DFT results

compound, space group, system, theory, remark, result
α-cristobalite SiO₂(101) at a single-silanol coverage of 4.9 groups/nm², -, "etch step (*O)2SiCl2 + HF(g) → (*O)SiCl2F + *OH (HF breaking the Si-O back bond; once the site has reacted with 1 HCl), 1.63 nm² surface cell", transition-state theory on HSE06-D3(BJ)//r2SCAN+rVV10, r2SCAN+rVV10 missed its lab check on barriers, "log10 of the rate of crossing the barrier in s⁻¹ (from the gas at 1 Torr, per free site, 25 °C) -16.5; log10 of the rate of crossing the barrier in s⁻¹ (from the gas at 1 Torr, per free site, 250 °C) -8.5; log10 of the rate of crossing the barrier in s⁻¹ (from the gas at 1 Torr, per free site, 600 °C) -4.2; log10 of the rate constant of crossing the barrier in s⁻¹ (from the adsorbed state, 25 °C) -15.9; log10 of the rate constant of crossing the barrier in s⁻¹ (from the adsorbed state, 250 °C) -3.9; log10 of the rate constant of crossing the barrier in s⁻¹ (from the adsorbed state, 600 °C) 2.4"
amorphous InGaZnO₄ with a low mass density of 5.53 g cm⁻³, -, "O atom (of a hydroxyl; neighbours Zn at 1.96 Å (which has 5 O), In at 2.14 Å (5 O); H at 0.987 Å; 0.99 Å from the defect) at interstitial H (charge -1; as a hydroxyl; nearest metals Zn at 2.3 Å, In at 2.6 Å, Zn at 2.9 Å, In at 2.9 Å and Ga at 2.9 Å)", r²SCAN, "such values missed their lab check; a learned potential made the glass; metals trap two of the electrons, and in HSE06 such forms are almost never as stable as charge +1", quadrupole coupling C_Q of ¹⁷O -5.15 MHz; field-gradient asymmetry η 0.74
monoclinic HfO₂, P2₁/c, "carbon replacing oxygen, charge +1, spin 1/2, on the O site with 3 Hf at a mean 2.08 Å, about C1 symmetry, nucleus: O with 3 Hf at 2.05 to 2.13 Å, 2.72 Å from the atom with the most spin", PBEsol on HSE06 geometries, -, isotropic ¹⁷O hyperfine coupling a -6.51 MHz; axial ¹⁷O hyperfine coupling b (A∥ = a + 2b) -4.43 MHz; net spin on the atom (in its Voronoi cell) 0.035 electrons
alpha-Ga₂O₃, -, "niobium replacing gallium, chemical potentials referenced to the elemental phases", r2SCAN with HSE06 band edges, not checked against measurements, formation energy with Fermi level in mid gap -3.08 eV; most stable charge with Fermi level in mid gap 2 e
"the aqueous oxidation of the Si-Si bond of Si(OH)2-Si on an edge of a ten-atom cage cut from silicon and capped with H, as on a (100) face (a cluster model of silicon) by H2O2", -, "3 further explicit waters, etchant at 1 mol/L, an alternative to the lowest path found, multistep oxidation", ωB97M-V/C-PCM//B3LYP-D4, this method missed its lab check, Gibbs energy barrier at 25 °C (largest rise from the reactants or any minimum reached first) 92.1 kJ/mol
zinc-blende GaSb, F4̄3m, "fluorine replacing antimony, uncharged, F shifted off its lattice site, akin to an interstitial next to a vacancy, 1E20 defects per cm³", PBEsol (partly with r2SCAN force constants) + T-matrix and Boltzmann transport, "the same calculation in r2SCAN missed its lab check; from a small supercell, whose images affect the defect strongly; the host's gap nearly or wholly closes in this functional; sensitive to a small gap between the defect's levels", mean phonon-defect scattering rate from the mass change alone (0.5 THz) 0.046 ns⁻¹; mean phonon-defect scattering rate from the mass change alone (1 THz) 0.85 ns⁻¹; mean phonon-defect scattering rate from the mass change alone (1.5 THz) 8.2 ns⁻¹; mean phonon-defect scattering rate from the mass change alone (2 THz) 30 ns⁻¹; mean phonon-defect scattering rate from the mass change alone (3 THz) 15 ns⁻¹
"hydrogen-terminated Si(001)-2×1 surface, in-plane strain +1.5% (positive = tensile)", -, "reaction Si2H6(g) + H* → SiH3* + SiH4(g) (exchange with a surface group; the molecule's Si atom gives one of its own H atoms to the leaving group, and takes the surface's) at a surface Si atom, 2.44 nm² surface cell", transition-state theory on HSE06-D3(BJ)//r2SCAN+rVV10, not checked against measurements, "log10 of the rate of crossing the barrier in s⁻¹ (from the gas at 1 Torr, per free site, 400 °C) -8.2; log10 of the rate of crossing the barrier in s⁻¹ (from the gas at 1 Torr, per free site, 600 °C) -5.7; log10 of the rate of crossing the barrier in s⁻¹ (from the gas at 1 Torr, per free site, 800 °C) -4.1; log10 of the rate of crossing the barrier in s⁻¹ (from the gas at 1 Torr, per free site, 1000 °C) -3.0; log10 of the rate constant of crossing the barrier in s⁻¹ (from the adsorbed state, 400 °C) -1.4; log10 of the rate constant of crossing the barrier in s⁻¹ (from the adsorbed state, 600 °C) 1.8"
dissociation of adsorbed SiH₂Cl₂ into adsorbed SiH₂Cl and Cl on Ni/Si-terminated NiSi(111) at a preadsorbed Si coverage of 2.6 nm⁻², -, surface cell area 1.16 nm², RPBE//rev-vdW-DF2, "the reactant is unbound in this method, so this means little", activation barrier from the adsorbed reactant 0.98 eV